Compound, Space group, Case, Functional, Remark, Result
cuprite (Cu2O), -, "vacancy–hydrogen defect pair (Vac(O)–H(i)), charge -1, C2v symmetry", RPBE at r2SCAN's lattice, -, "mean distance from H to 2 Cu neighbours (for the defect's H, 72-site cell, one k-point) 1.699 Å"
ordered In0.75Al0.25As, P-43m, "bismuth incorporated on the indium sublattice, an ordered alloy", DFT-HSE06, -, lowest stable charge 0.00 e
"initially bare ZrN(100), after adsorbing 28.6 H per nm²", -, "removal of one surface atom as Zr(g), 0.84 nm² cell", RPBE//r2SCAN+rVV10, "not checked against measurements; a rebuilt layer, which a real surface needn't reach; an upper bound", "removal energy (at the easiest site found, with any ligands taken from the surface) 8.43 eV"
(110) CaTiO3/CaZrO3 perovskite SL, -, "1 and 1 cation planes in turn, stress-free, space group P21/c, pseudocubic axes a ≤ b, single domain at 0 K and fixed strain", r2SCAN+rVV10 with PBEsol's Born charges and ε∞, this method missed its lab check; r2SCAN+rVV10 overestimates undoped CaTiO3's permittivity, mean static permittivity 34.1; static permittivity normal to the layers 36.8; static permittivity along a 37.3; static permittivity along b 38.6; static permittivity along c 26.3
3C-SiC, F-43m, "Ir on Si's site, 3C polytype, charge 0, spin 1/2, about Cs symmetry, nucleus: Si with 4 C at 1.88 to 1.91 Å, 3.1 Å from the atom with the most spin", r2SCAN on HSE06 geometries, probably depends on the cell's size; the isotropic part lacks core polarization, isotropic ²⁹Si hyperfine coupling a -7.87 MHz; axial ²⁹Si hyperfine coupling b (A∥ = a + 2b) -0.64 MHz
reaction Al(N(CH3)2)3* + Ni(tmeda)Cl2* → Al(N(CH3)2)3Cl* + Ni(tmeda)Cl* on Al-terminated NiAl(100), -, tmeda: tetramethylethylenediamine, rev-vdW-DF2, a much lower path may exist, Ni-Cl distance in the transition state (breaking bond) 3.68 Å; Al-Cl distance in the transition state (forming bond) 2.54 Å; magnitude of the transition state's imaginary frequency (rigid slab) 141 cm-1; net Bader charge on the adsorbate in the transition state -2.97 e; zero-point correction to the forward barrier -0.04 eV
CHCHCHCC* dissociating to CHCHCH* + C2* on Al/Cu-terminated η2 CuAl(001) in the b < c < a axis convention, -, -, r2SCAN+rVV10//rev-vdW-DF2, not checked against measurements; the surface itself rearranges, reaction energy (each species adsorbed separately) 0.12 eV
amorphous In-Zn oxide (In:Zn = 1:1), -, "H atom (neighbours Zn at 1.71 Å (which has 3 O), In at 1.99 Å (4 O), In at 2.13 Å (5 O); nearest O at 2.74 and 2.84 Å) at an O vacancy holding one H (charge +1; as H on metal; the missing O was bonded to 2 In and 2 Zn; nearest metals Zn at 1.9 Å, In at 2.1 Å, In at 2.2 Å, Zn at 2.3 Å and Zn at 3.0 Å)", DFT-r2SCAN, "such values missed their lab check, which had only other elements; a learned potential made the glass", quadrupole coupling C_Q of ²H -0.040 MHz; field-gradient asymmetry η 0.86
amorphous phase of In-Ga-Zn-O with 3:2:1 cation stoichiometry, -, "H atom (neighbours Zn at 1.67 Å (which has 3 O), In at 2.02 Å (5 O); nearest O at 2.49 and 2.65 Å) at an O vacancy with one H 2.4 Å away (charge -1; as H on metal; the missing O was bonded to 1 In, 1 Ga and 2 Zn; the metals nearest to the vacant site are In at 1.7 Å, In at 1.9 Å, Ga at 2.5 Å, In at 2.5 Å and In at 3.4 Å)", HSE06 on r2SCAN geometries, "such values missed their lab check, which had only other elements; a learned potential made the glass; it may ionize in a larger cell; metals trap two of the electrons, and in HSE06 such forms are almost never as stable as charge +1", quadrupole coupling C_Q of ²H 0.054 MHz; field-gradient asymmetry η 0.30
ordered Hf0.5Zr0.5O2, Pc, "fluorine–titanium defect pair (F(O)–Ti(Hf)), an ordered alloy, in its lowest form at each charge", DFT-HSE06, the supercell may bias an open shell's anisotropy; not checked against measurements, lowest principal value of the elastic dipole (positive if it expands the crystal) (charge 0) -3.7 eV; middle principal value of the elastic dipole (positive if it expands the crystal) (charge 0) -1.1 eV; highest principal value of the elastic dipole (positive if it expands the crystal) (charge 0) 0.5 eV
"hydroxyl-terminated α-Al2O3(0001), 15.3 bridging OH per nm²", -, "reaction O-H* + Co(iPr-amd)2 → O-Co(iPr-amd)* + HiPr-amd (first ligand exchange; iPr-amd = N,N'-diisopropylacetamidinato), 1.37 nm² cell", RPBE//r2SCAN+rVV10, r2SCAN+rVV10 missed its lab check on barriers; crowded by its periodic images, activation barrier (from the adsorbed state) 1.17 eV; transition-state energy (relative to the separated reactants) 3.10 eV; reverse barrier (from the adsorbed products) 0.50 eV
"Pt(MeCp)Me3 adsorbed on hydroxylated wurtzite ZnO(0001), with 5.6 bridging OH per nm²", -, "coverage 0.92 per nm², intact", r2SCAN+rVV10, "partly dissociated, with a bond stretched by over 18%; the slab has an unscreened polarization field; a bond of the surface opens", shortest bond from adsorbate Pt to surface O 2.17 Å; shortest bond from adsorbate C to surface Zn 2.18 Å; largest change in Pt-C bond length on adsorption 1.510 Å; largest change in C-C bond length on adsorption -0.041 Å; largest change in C-H bond length on adsorption 0.014 Å
hexagonal La2O3, -, "germanium incorporated on the lanthanum sublattice, charge -2, spin 1/2, about C1 symmetry, nucleus: Ge with 2 O at 1.94 to 1.98 Å and 1 La at 3.25 Å, part of the defect and with the most spin", r2SCAN on HSE06 geometries, this charge is never the stable one, net spin on the atom (in its Voronoi cell) 0.481 electrons
"aq. H2O2 oxidation of Ga(OH)2(H2O)-PH2 (Ga-P bond, GaP cluster model)", -, "1 further explicit water, etchant at 1 mol/L, multistep oxidation", LC-ωPBE-D3(BJ)/SMD//B3LYP-D4, this method missed its lab check; includes the metal's uptake of water; the metal may hold too few waters, Gibbs energy of the product complex relative to the separated reactants (25 °C) -355.8 kJ/mol
polar orthorhombic (Pca21) HfO2 with Y on 12.5% of the cation sites and compensating vacancies on 3.12% of the O sites, -, "(001) film at -2% biaxial strain, one quasi-random Hf28Y4O62 cell", DFT (LDA), not checked against measurements, mean static permittivity (at fixed strain) 22.1; static permittivity normal to the film (at fixed strain) 25.5; mean optical permittivity 5.01; static permittivity along the long axis a (at fixed strain) 18.9; static permittivity along b (at fixed strain) 21.7; static permittivity along the polar axis c (at fixed strain) 25.5
polar Pca2₁ phase of Hf0.5Zr0.5O2 with 3.12 cat.% Sr and 6.25 cat.% Ta, -, "stress-free, one quasi-random Zr15Hf14Ta2SrO64 cell, uniform polarization reversal with oxygen crossing the cation planes, through Pbcm", DFT-r2SCAN, not checked against measurements, "switching barrier 151.3 meV per formula unit; energy of the reversed state relative to the start, with the dopants left in place -1.2 meV per formula unit; spontaneous polarization (half the charge switched along c) 68.4 μC/cm²"